{"formula": "MnCo2Sn", "sg": "Fm-3m", "case": "-1.5% biaxial strain in the (001) plane", "xc": "PBEsol", "lowest q = 0 optical phonon frequency ν_opt (minus sign if imaginary) [cm^-1]": 201.6}
{"formula": "In₂Al₂NP₃", "sg": "Amm2, orthorhombic", "case": "ε_biax = -4.5% in the (001) plane, all other strains zero", "xc": "GFN1-xTB (tight binding)", "lowest q = 0 optical phonon frequency ν_opt (minus sign if imaginary) [cm^-1]": -58.31}
{"formula": "BeCdGe₂As₄", "sg": "I-4, tetragonal", "xc": "PBEsol", "lowest q = 0 optical phonon frequency ν_opt (minus sign if imaginary) [cm^-1]": 63.44}
{"formula": "MgNiPd₂", "sg": "P4/mmm, tetragonal", "xc": "HSE06", "lowest q = 0 optical phonon frequency ν_opt (minus sign if imaginary) [cm^-1]": 71.67}
{"formula": "CrZnAl2", "sg": "I-4m2", "case": "on the lattice of WZnAl2", "xc": "HSE06", "lowest q = 0 optical phonon frequency ν_opt (minus sign if imaginary) [cm^-1]": 165.6}
{"formula": "AuCd-type NbPt", "case": "uniaxial strain ∥ [001]: -0.8%", "xc": "SevenNet-0 (machine-learned potential)", "lowest q = 0 optical phonon frequency ν_opt (minus sign if imaginary) [cm^-1]": 63.44}
{"formula": "Zn4Si", "sg": "I4/m", "xc": "HSE06", "lowest q = 0 optical phonon frequency ν_opt (minus sign if imaginary) [cm^-1]": 97.40}
{"formula": "Y6WO12", "sg": "R-3", "case": "+2.4% uniaxial strain along [0001], other dimensions held", "xc": "PBEsol", "lowest q = 0 optical phonon frequency ν_opt (minus sign if imaginary) [cm^-1]": 107.1}
{"formula": "Mg6TiO8", "sg": "Fm-3m", "case": "-1.5% uniaxial strain along [001]", "xc": "PBEsol", "lowest q = 0 optical phonon frequency ν_opt (minus sign if imaginary) [cm^-1]": 189.9}
{"formula": "FrTl2NbS4", "sg": "I-42m", "case": "+1.6% uniaxial strain along [110], other dimensions held", "xc": "PBEsol", "lowest q = 0 optical phonon frequency ν_opt (minus sign if imaginary) [cm^-1]": 25.85, "⟨ε∞⟩": 5.742, "direction-averaged n(0)": 2.396}
{"formula": "BeZn₂Se₃", "sg": "P3m1, trigonal", "case": "external pressure of 1 GPa", "xc": "CHGNet 0.3.0 (machine-learned potential)", "lowest q = 0 optical phonon frequency ν_opt (minus sign if imaginary) [cm^-1]": 38.20}
{"formula": "In₂GeS", "sg": "R-3m, rhombohedral", "xc": "PBEsol", "lowest q = 0 optical phonon frequency ν_opt (minus sign if imaginary) [cm^-1]": 83.54}